{"compound": "low quartz (SiO2)", "system": "B-for-Si substitution next to a P-for-Si substitution, charge -1, spin 1/2, about C1 symmetry, nucleus: B with 4 O at 1.46 to 1.49 Å, part of the defect, 2.83 Å from the atom with the most spin", "method": "HSE06 hybrid DFT", "remark": "this charge is never the stable one; in a test radical the isotropic part was over 25% off the all-electron value", "smallest-magnitude ¹¹B A-tensor principal component [MHz]": -2.37, "principal ¹¹B hyperfine coupling constant with the second-largest absolute value [MHz]": -5.79, "largest-magnitude principal value of the ¹¹B hyperfine tensor [MHz]": -6.94, "part of the ¹¹B hyperfine constant a_iso due to core-electron spin polarization [MHz]": 0.26}